Computed values

* monoclinic Sb2S3 (#12), isolated sheet, 3 ML: PBEsol+D3(BJ) (remark: doubtful) electron affinity 4.86 eV
* rhombohedral NaTlO2 (#166), In-for-Tl substitution (InTl), substitution level 1/7: WC theoretical widest gap near the Fermi level 0.764 eV, theoretical gap between filled and empty levels 0.764 eV
* rhombohedral Mg6P3BrCl2 (#155): PBE+D3(BJ) (remark: doubtful: it includes the strain energy of another functional's geometry) formation energy -0.92 eV per atom
* orthorhombic W2MoSi6 (#69), neutral H at an interstitial site (H(i)), 27-atom simulation cell, with respect to the elemental phases: optB88-vdW (remark: doubtful: it includes the strain energy of another functional's geometry) formation energy 1.57 eV
* monoclinic HfSnS4 (#7), (010) surface plane, thickness t = 18.9 Å: PBEsol ionization potential 6.01 eV
* Ga2NP (R3m), (11-20) surface, 3.6 Å film: PBE surface energy 0.34 J/m²
* monoclinic LuZr (#8), (010) surface plane, thickness t = 4.9 Å: PBEsol work function 3.11 eV
* tetragonal ZrSnTe (#129), (100) surface plane, thickness t = 6.2 Å: PBE (remark: doubtful) density of states within about 0.2 eV of the Fermi level 0.920 states/eV per atom
* rhombohedral GaAlNAs (#160), (11-20) surface plane, thickness t = 5.4 Å: PET-OMAD-S (machine-learned potential) surface energy 0.56 J/m²
* monoclinic MgGeO3 (#12), (100) surface plane, thickness t = 21.3 Å: PBEsol mean distance to the nearest neighbour 1.867 Å, distance between the film's outermost nuclei 20.15 Å, shortest distance between two atoms 1.739 Å
* Ni2Ge (Pnma), (010) surface, 5.7 Å film: r2SCAN theoretical band gap 0.00 eV
* W3S3TeSe2 (Cm), sheet, 2 layers: HSE06@PBE theoretical band gap 1.05 eV